DFT results

compound & space group & method & remark & result \\
\hline
triclinic ordered Si$_{0.5}$Ge$_{0.5}$O$_2$ & P1 & DFT (r2SCAN) & - & static dielectric constant 4.3 \\
CaNiCuSi2 & I-4m2 & DFT-PBEsol & - & phonon-limited resistivity at 300 K 12.8 μΩ cm \\
tetragonal HfZr$_2$SnO$_8$ & P$\bar{4}$2m & MACE-MPA-0 (machine-learned potential) & - & shear modulus (Hill average) 42.24 GPa; Young's modulus (Hill average) 119.1 GPa; elastic constant C11 314.3 GPa; elastic constant C12 177.2 GPa; elastic constant C13 147.6 GPa; elastic constant C33 409.8 GPa \\
SrLaPt2P2 & P-3m1 & vdW-DF-cx & without LO-TO splitting & highest zone-center phonon 308 cm⁻¹ \\
cubic MgZrRu$_4$ & F$\bar{4}$3m & DFT (LDA) & - & formation energy -0.12 eV per atom \\
tetragonal Rh$_3$Sb & I4/mmm & DFT-PBEsol & - & resistivity times mean free path, ρλ (mean over directions) 8.723 10⁻¹⁶ Ω m²; resistivity times mean free path, ρλ (in the basal plane) 7.967 10⁻¹⁶ Ω m²; resistivity times mean free path, ρλ (along c) 10.77 10⁻¹⁶ Ω m²; Poisson's ratio (Hill average) 0.357; longitudinal speed of sound in a polycrystal 5.277 km/s; transverse speed of sound in a polycrystal 2.489 km/s \\
monoclinic ordered MgMo$_{0.5}$W$_{0.5}$Se$_4$ & C2 & rVV10 & - & volume 25.3 Å³ per atom \\
alpha-VIr & Cmmm & DFT-PBEsol & - & phonon-limited resistivity at 300 K 20.8 μΩ cm \\